| formula | system | method | dNN(Ni–As) at q = 0 [Å] | nickel displacement from the lattice site in the 0 charge state [Å] | dNN(Ni–As) at q = -1 [Å] | nickel displacement from the lattice site in the -1 charge state [Å] |
|---|---|---|---|---|---|---|
| CuAu-I Ga0.5Al0.5As | Ni_Al defect, alloy with an ordered atomic arrangement | DD-RSH-CAM | 2.46 | 0.07 | 2.46 | 0.09 |